Relaxed structures from a DFT study of gaseous BMe3(OMe2); name: (dimethyl ether)trimethylboron

They can include metastable forms and fragments. An ion may have rearranged or come apart. Learned potentials proposed many of the starting structures.

The neutral form of BMe3(OMe2) (1 B, 5 C, 15 H and 1 O atoms, singlet), relaxed in ωB97X-D3(BJ):
22
pbc="F F F"
B 0.57 0.052 -0.599
C -0.479 0.893 -1.473
H -1.394 0.338 -1.741
H 0.012 1.148 -2.429
H -0.779 1.854 -1.021
C 1.835 0.855 -0.023
H 2.579 0.931 -0.836
H 2.339 0.332 0.807
H 1.628 1.892 0.294
C 0.905 -1.433 -1.109
H 1.364 -2.065 -0.329
H 0.054 -1.982 -1.545
H 1.654 -1.346 -1.916
C -0.697 0.83 1.781
O -0.389 -0.304 0.973
C -1.515 -1.167 0.828
H -1.045 0.489 2.769
H -1.477 1.447 1.305
H 0.221 1.415 1.893
H -1.854 -1.495 1.824
H -2.337 -0.65 0.307
H -1.193 -2.034 0.242

The cation of BMe3(OMe2) (1 B, 5 C, 15 H and 1 O atoms, charge +1, doublet), relaxed in ωB97X-D3(BJ):
22
pbc="F F F"
B 0.616 -0.133 -0.258
C -0.466 1.075 -1.662
H -1.313 0.418 -1.879
H 0.315 1.144 -2.425
H -0.655 1.973 -1.066
C 1.806 0.847 0.055
H 2.521 0.836 -0.78
H 2.345 0.46 0.941
H 1.558 1.898 0.258
C 0.771 -1.44 -1.117
H 1.226 -2.221 -0.478
H -0.148 -1.862 -1.549
H 1.478 -1.263 -1.94
C -0.713 0.873 1.757
O -0.429 -0.225 0.833
C -1.467 -1.257 0.84
H -0.765 0.45 2.769
H -1.67 1.328 1.468
H 0.106 1.59 1.683
H -1.791 -1.385 1.879
H -2.302 -0.923 0.207
H -1.023 -2.181 0.464

The neutral form of BMe2(OMe2) (1 B, 4 C, 12 H and 1 O atoms, doublet), relaxed in ωB97X-D3(BJ):
18
pbc="F F F"
B 0.621 -0.799 0.126
C 0.621 -1.632 -1.225
H -0.39 -1.795 -1.658
H 1.022 -2.639 -1.025
H 1.25 -1.191 -2.016
C -0.325 -1.179 1.35
H -1.402 -1.228 1.079
H -0.24 -0.522 2.232
H -0.058 -2.192 1.696
C 0.779 1.77 0.663
O 0.326 0.809 -0.297
C -0.985 1.101 -0.804
H 1.774 1.438 0.983
H 0.828 2.758 0.18
H 0.097 1.8 1.528
H -1.723 1.081 0.014
H -0.972 2.092 -1.283
H -1.222 0.327 -1.542

The cation of BMe2(OMe2) (1 B, 4 C, 12 H and 1 O atoms, charge +1, singlet), relaxed in ωB97X-D3(BJ):
18
pbc="F F F"
B -0.677 -0.391 -0.078
C -0.734 -1.804 0.56
H 0.181 -2.405 0.443
H -0.929 -1.713 1.646
H -1.578 -2.373 0.146
C -1.81 0.331 -0.854
H -2.775 -0.157 -0.655
H -1.636 0.234 -1.942
H -1.912 1.405 -0.634
C 1.699 -0.114 0.924
O 0.586 0.344 0.071
C 0.883 1.609 -0.627
H 1.294 -0.829 1.644
H 2.456 -0.574 0.276
H 2.09 0.772 1.439
H 0.788 2.426 0.1
H 1.906 1.527 -1.014
H 0.168 1.713 -1.446

The anion of BMe2(OMe2) (1 B, 4 C, 12 H and 1 O atoms, charge -1, singlet), relaxed in ωB97X-D3(BJ):
18
pbc="F F F"
B -0.078 0.803 1.425
C 0.145 -0.786 1.421
H 1.202 -0.911 1.751
H -0.482 -1.319 2.176
H 0.051 -1.315 0.458
C -0.253 1.29 2.943
H -0.164 2.371 3.133
H -1.297 1.004 3.206
H 0.41 0.747 3.659
C -1.112 -0.292 -2.286
O 0.085 -1.011 -2.527
C 1.219 -0.219 -2.221
H -1.95 -0.998 -2.398
H -1.12 0.15 -1.272
H -1.237 0.529 -3.022
H 1.144 0.218 -1.208
H 2.105 -0.871 -2.287
H 1.332 0.611 -2.95
